{"formula": "TiSnS4", "case": "sheet", "xc": "LDA (VWN)", "DOS near EF (about ±0.2 eV) [states/eV per atom]": 0.151}
{"formula": "CuZnO2", "sg": "P3m1, no. 156", "xc": "DFT (PBE)", "DOS near EF (about ±0.2 eV) [states/eV per atom]": 0.665, "Fermi velocity averaged over the Fermi surface [10⁵ m/s]": 2.142}
{"formula": "CdGePAs", "sg": "R3m", "case": "-1% uniaxial strain along [0001]", "xc": "r2SCAN meta-GGA", "DOS near EF (about ±0.2 eV) [states/eV per atom]": 0.310}
{"formula": "LiAgGa2", "sg": "Fm-3m, no. 225", "case": "with the lattice vectors of LiPdGa2", "xc": "DFT (PBEsol)", "DOS near EF (about ±0.2 eV) [states/eV per atom]": 0.257, "Fermi velocity averaged over the Fermi surface [10⁵ m/s]": 11.36}